DFT results

1. the aqueous equilibrium [SiO2(OH)2]²⁻ + C6H5NO2 ⇌ [SiO2(C6H4NO2)(OH)]²⁻ + H2O, ligand, in any protonation state: picolinate: ωB97M-V/C-PCM//B3LYP-D4 with no outer waters (remark: not checked against measurements, and ωB97M-V/SMD's mean absolute error on binding constants is 8.1 log units) logarithmic equilibrium constant log K at 25 °C -1.2
2. formation of [RuOF$_{4}$(H$_{2}$O)] and H$_{2}$O from [RuOF$_{3}$(OH)(H$_{2}$O)] and HF in aqueous solution: ωB97M-V/SMD//B3LYP-D4 with 12 explicit outer waters (remark: not checked against measurements, and ωB97M-V/SMD's mean absolute error on binding constants is 1.8 log units; a closed shell was kept, though an open one is lower; spin-contaminated) logarithmic equilibrium constant log K at 25 °C -10.3, standard molar Gibbs energy of reaction at 25 °C 58.9 kJ/mol
3. formation of [Zr(C$_{2}$H$_{2}$O$_{3}$)(OH)$_{2}$(H$_{2}$O)$_{3}$] and H$_{2}$O from [Zr(OH)$_{4}$(H$_{2}$O)$_{2}$] and C$_{2}$H$_{4}$O$_{3}$ in aqueous solution, ligand, in any protonation state: glycolate: DLPNO-CCSD(T)/CBS//B3LYP-D4 plus ωB97M-V/SMD solvation with no outer waters (remark: not checked against measurements, and ωB97M-V/SMD's mean absolute error on binding constants is 8.1 log units) logarithmic equilibrium constant log K at 25 °C 6.4
4. [GeF$_{3}$(OH)$_{3}$]²⁻ + HF ⇌ [GeF$_{4}$(OH)$_{2}$]²⁻ + H$_{2}$O in water: PBE0-D3(BJ)/SMD//B3LYP-D4 with 12 explicit outer waters (remark: not checked against measurements, and ωB97M-V/SMD's mean absolute error on binding constants is 1.8 log units) logarithmic equilibrium constant log K at 25 °C 5.3
5. the aqueous equilibrium [Zr(OH)4(H2O)2] + Br⁻ + H⁺ ⇌ [ZrBr(OH)3(H2O)2] + H2O: PBE0-D3(BJ)/SMD//B3LYP-D4 with no outer waters and a literature proton hydration energy (remark: not checked against measurements, and ωB97M-V/SMD's mean absolute error on binding constants is 8.1 log units) logarithmic equilibrium constant log K at 25 °C 9.3
6. formation of [Sb(C$_{2}$H$_{6}$O$_{7}$P$_{2}$)(OH)(H$_{2}$O)] and H$_{2}$O from [Sb(OH)$_{3}$] and C$_{2}$H$_{8}$O$_{7}$P$_{2}$ in aqueous solution, ligand, in any protonation state: 1-hydroxyethane-1,1-diphosphonate: DLPNO-CCSD(T)/CBS//B3LYP-D4 plus ωB97M-V/SMD solvation with no outer waters (remark: not checked against measurements, and ωB97M-V/SMD's mean absolute error on binding constants is 8.1 log units) logarithmic equilibrium constant log K at 25 °C 6.5
7. complexation equilibrium VO$_{2}$(H$_{2}$O)$_{4}$⁺ + C$_{3}$H$_{4}$O$_{4}$ = VO$_{2}$(C$_{3}$H$_{4}$O$_{4}$)(H$_{2}$O)$_{3}$⁺ + H$_{2}$O in aqueous medium, ligand, in any protonation state: malonate: LC-ωPBE-D3(BJ)/SMD//B3LYP-D4 with no outer waters (remark: not checked against measurements, and ωB97M-V/SMD's mean absolute error on binding constants is 8.1 log units) logarithmic equilibrium constant log K at 25 °C -0.9
8. the aqueous equilibrium [GeF4(OH)(H2O)]⁻ + HF ⇌ [GeF5(H2O)]⁻ + H2O: ωB97M-V/C-PCM//B3LYP-D4 with no outer waters (remark: not checked against measurements, and ωB97M-V/SMD's mean absolute error on binding constants is 8.1 log units) logarithmic equilibrium constant log K at 25 °C 6.6
9. the aqueous equilibrium [SiF(OH)4]⁻ + HF ⇌ [SiF2(OH)3]⁻ + H2O: DLPNO-CCSD(T)/CBS//B3LYP-D4 plus ωB97M-V/SMD solvation with no outer waters (remark: not checked against measurements, and ωB97M-V/SMD's mean absolute error on binding constants is 8.1 log units) logarithmic equilibrium constant log K at 25 °C 11.4
10. ligand exchange [TaO(OH)$_{3}$(H$_{2}$O)$_{2}$] + H$_{2}$NSO$_{3}$⁻ + H⁺ → [Ta(H$_{2}$NSO$_{3}$)(OH)$_{4}$(H$_{2}$O)] + H$_{2}$O in water, ligand, in any protonation state: sulfamate: ωB97M-V/SMD//B3LYP-D4 with 12 explicit outer waters (remark: not checked against measurements, and ωB97M-V/SMD's mean absolute error on binding constants is 1.8 log units) logarithmic equilibrium constant log K at 25 °C 0.7, standard molar Gibbs energy of reaction at 25 °C -3.9 kJ/mol
11. [Ge(OH)$_{6}$]²⁻ + C$_{2}$H$_{4}$O$_{2}$ ⇌ [Ge(C$_{2}$H$_{3}$O$_{2}$)(OH)$_{5}$]²⁻ + H$_{2}$O in water, ligand, in any protonation state: acetate: LC-ωPBE-D3(BJ)/SMD//B3LYP-D4 with no outer waters (remark: not checked against measurements, and ωB97M-V/SMD's mean absolute error on binding constants is 8.1 log units) logarithmic equilibrium constant log K at 25 °C 6.9
12. aqueous equilibrium [NbO(O2)(OH)2(H2O)2]⁻ + H2O2 ⇌ [NbO(O2)2(H2O)2]⁻ + 2 H2O, ligand, in any protonation state: peroxide: ωB97M-V/SMD//B3LYP-D4 with 12 explicit outer waters plus a DLPNO-CCSD(T) correction found without them (remark: not checked against measurements, and ωB97M-V/SMD's mean absolute error on binding constants is 1.8 log units) logarithmic equilibrium constant log K at 25 °C 7.0